Calculated properties

Crystal	Symmetry	System	measured	Theory	Remark	Result
Na6Pb3P4S16	R3m	-	Na6Pb3P4S16 (α, trigonal): band gap = 2.7 eV (approximate)	r2SCAN meta-GGA	-	computed band gap 2.69 eV
Ti4VSi3	I4/mcm	-	-	r²SCAN+rVV10	-	volume 14.6 Å³ per atom
Ta2Te3	C2/m	-	-	r²SCAN+rVV10	-	exfoliation energy 21.3 meV/Å²; exfoliation energy without the dispersion term 5.05 meV/Å²
V3CAs	Cmcm	-	-	DFT (PBEsol)	-	shear modulus 86 GPa; Young's modulus 226 GPa
BiSb3S6	P2_1/m	-	-	the study of doping limits (r²SCAN+rVV10, against HSE06's band edges)	-	p-type doping limit above the valence-band top 0.37 eV; n-type doping limit below the conduction-band bottom 0.43 eV; higher doping limit 0.43 eV
4H-silicon carbide	-	Te_Si	-	the study of a defect in HSE06 (with r²SCAN's lattice and size correction)	-	defect's donor level by HSE06, below the conduction-band bottom 0.70 eV; defect's deepest level by HSE06, from the nearer band edge 0.87 eV
Pd8Cu2In	C2/m	-	-	r2SCAN meta-GGA	-	volume 14.7 Å³ per atom
sarcopside-type Ni3(PO4)2	P21/c	(100) surface	-	r²SCAN+U+rVV10	-	ionization potential 8.11 eV
InGaN2	Pmc2_1	Hf_Ga	-	a hydrogen-like model (on r²SCAN's band mass)	a hydrogen-like estimate	defect's donor level by HSE06, below the conduction-band bottom 0.01 eV; defect's deepest level by HSE06, from the nearer band edge 0.01 eV
Ti2AlGe3	Amm2	-	-	r²SCAN+rVV10	-	computed band gap 0.00 eV
Hg3In2Te6	C2	-	Hg3In2Te6 (phase not stated): band gap = 0.78 eV (100 K)	HSE06 hybrid DFT	-	computed band gap 1.00 eV
Y4CuTe3(010) surface	Cmcm	-	-	r2SCAN meta-GGA	-	work function 3.33 eV
Mn16TiSi15O48	P1	-	-	r²SCAN+U	-	net magnetic moment 0.00 μB per atom
Bi24RuAs7S48	P1	-	-	r²SCAN+rVV10	the magnetic order is undecided	largest atomic moment 0.53 μB; magnetisation 0.01 T; lead of parallel spins over the best other order 0.0 meV per magnetic atom
CuAlP2S6	R3	-	-	r²SCAN+D4	-	shear modulus 22 GPa; Young's modulus 55 GPa
Li2InBi	Fm-3m	-	-	r²SCAN+rVV10	-	density 6.46 g/cm³; energy above competing phases 33 meV/atom; cohesive energy 2.50 eV/atom; states at Fermi level 0.05 per eV per atom
AlGeO3	P-31m	-	-	r²SCAN+rVV10	-	volume 11.6 Å³ per atom
Sc2CoGa8	P4/mmm	(113) surface	-	RPBE	-	adsorption energy of whole N2 in RPBE -0.53 eV
GaAsSe3	Cmc21	-	-	rev-vdW-DF2	-	density 5.51 g/cm³; energy above competing phases 59 meV/atom
epsilon-tricopper antimonide	Pmmn	-	Cu3Sb (phase not stated): formation enthalpy = -2.5 kcal/mol, or -0.0271 eV/atom (298 K)	r2SCAN meta-GGA	-	formation energy 0.10 eV per atom
NaSr2IO6	P2_1/c	-	-	r²SCAN+rVV10	-	volume 13.3 Å³ per atom
NaCuO	I4/mmm	-	-	r²SCAN+U	-	shear modulus 24 GPa; Young's modulus 62 GPa
Zr2Ir	I4/mcm	-	-	DFT-LDA	-	volume 19.2 Å³ per atom
Mn3Ru13(011) surface	Amm2	-	-	r2SCAN meta-GGA	-	surface energy 2.67 J/m²